Compound, Space group, Functional, Shear elastic modulus [GPa], Young's modulus of elasticity [GPa]
orthorhombic CdCs2GeO4, "Pca2_1, #29", r²SCAN+rVV10, 19, 51
Chevrel-phase Mo3S4, -, r2SCAN meta-GGA, 28, 75
orthorhombic CdNaSb, "Pbca, #61", r2SCAN meta-GGA, 20, 51
rhombohedral PbLi3Sb3Te7, "R3, #146", r2SCAN meta-GGA, 14, 35
hexagonal TlHf2C, "P6_3/mmc, #194", r2SCAN meta-GGA, 93, 228
hexagonal Tc2MoC2, "P6_3/mmc, #194", r2SCAN meta-GGA, 227, 563
monoclinic ordered K0.75Li0.25Si, "P2_1/c, #14", r2SCAN meta-GGA, 8, 20
Re6IrPt, P-6m2, r2SCAN meta-GGA, 216, 541
MoZn2Al, I4/mmm, GGA-PBEsol, 82, 207
tetragonal AlCrP, "I4mm, #107", r²SCAN+rVV10, 154, 355
LiMgAg6, Fm-3m, r2SCAN meta-GGA, 16, 44
rhombohedral Cu3AgO2, "R-3m, #166", r²SCAN+U, 9, 25
tetragonal AlRh4Mg3, "I4_1/amd, #141", r2SCAN meta-GGA, 78, 200
rhombohedral IrScS3, "R-3, #148", r2SCAN meta-GGA, 56, 145
Au2HgAsP, Cmc21, r²SCAN+rVV10, 21, 58
Pb2HfTiO6, P21/c, r2SCAN meta-GGA, 78, 192